Computed values

Q: What does HSE06+BSE give for trigonal SiC (P3m1)?
A: The median energy of optical transitions is 7.247 eV.